Computed values

Y3Sc2 in #166
functional: DFT (r2SCAN)
mean atomic volume: 30.2 A^3/atom

Ca2PbCl6 in P-31m
functional: r2SCAN+rVV10 shifted to the HSE06 gap
refractive index n (λ → ∞): 1.80
electronic dielectric constant: 3.25
n at 589 nm: 1.84
long-wavelength birefringence: 0.028
optical birefringence at 589 nm: 0.030
V-number: 29

SrMnGaP in #129
functional: r2SCAN+rVV10
P 3p orbital occupancy per atom: 4.5
DOS-weighted average of E − E_F over occupied P 3p states: -3.95 eV

Ag5Al4 in #12
functional: DFT (r2SCAN)
plasma frequency: 6.67 eV
RMS Fermi velocity: 10.3 ×10⁵ m/s
bulk resistivity × electron mean free path: 12.1 ×10⁻¹⁶ Ω m²
ω_p,min: 5.72 eV
highest plasma frequency ω_p in any direction: 7.16 eV
figure of merit ρλ along the optimal transport axis: 10.2 ×10⁻¹⁶ Ω m²

InBi in Fm-3m
functional: r2SCAN+rVV10
calculated bandgap: 0.00 eV

Tb2MgPd2 in #127
functional: DFT (r2SCAN)
magnitude of C_Q(Pd): 124 MHz
frequency of the uppermost Pd NQR line: 35.4 MHz

TlMnPuSe3 in Cmcm
functional: hybrid DFT (HSE06)
calculated E_g (direct): 2.50 eV

KY3F10 in Fm-3m
functional: DFT (r2SCAN)
r2SCAN gap without SOC: 7.64 eV

Rb3PO3S in #161
functional: DFT (r2SCAN)
electron band mass: 0.44 m₀

Ru3P2 in #164
functional: DFT (r2SCAN)
density of states at the Fermi level: 0.44 per eV per atom

AcCu2Al in #166
functional: DFT (r2SCAN)
Ac 6d orbital occupancy per atom: 2.3
DOS-weighted average of E − E_F over occupied Ac 6d states: -2.28 eV
Ac 5f orbital occupancy per atom: 0.4
DOS-weighted average of E − E_F over occupied Ac 5f states: -2.69 eV
Cu 3d orbital occupancy per atom: 9.7
DOS-weighted average of E − E_F over occupied Cu 3d states: -3.44 eV

CsSrNbSe4 in #11
functional: r2SCAN with spin–orbit coupling
valence-band spin-splitting energy: 0.00 meV
valence-band spin-splitting coefficient α: 0.00 eV Å
CB spin splitting: 0.00 meV
spin-splitting coefficient α_CB: 0.00 eV Å

La2Rh3IrP4 in P-4m2
functional: DFT (r2SCAN)
EFG tensor eigenvalue V_zz for La: -1.45 ×10²¹ V/m²
La quadrupolar asymmetry parameter η_Q: 0.87
magnitude of C_Q(La): 7.23 MHz
frequency of the uppermost La NQR line: 1.42 MHz

zinc chloroborate boracite
functional: r2SCAN shifted to the HSE06 gap
optical absorption edge at 1 μm⁻¹ (direct transitions only): 7.11 eV
calculated absorption onset energy minus bandgap: 0.37 eV
optical absorption edge at 10 μm⁻¹ (direct transitions only): 7.71 eV
absorption coefficient at 589 nm from direct transitions: 0.00 per μm
ideal solar cell efficiency for a 0.5 μm thick absorber with direct absorption only: 0.0 %

TiSn2O4 in P42/mbc
functional: r2SCAN shifted to the HSE06 gap
refractive index n (λ → ∞): 2.45
electronic dielectric constant: 6.00
n at 589 nm: 2.69
long-wavelength birefringence: 0.039
optical birefringence at 589 nm: 0.027
optical absorption edge at 1 μm⁻¹ (direct transitions only): 2.01 eV

ordered CsPbI0.5Cl2.5 in #38
functional: r2SCAN+rVV10
density of states effective mass for electrons: 0.73 m₀
conduction band effective density of states N_c at 300 K: 1.6e+19 per cm³
energy separation between the two lowest conduction bands: 0.01 eV
effective hole mass: 0.27 m₀
m_h* (DOS): 0.27 m₀
VB effective density of states at 300 K: 3.5e+18 per cm³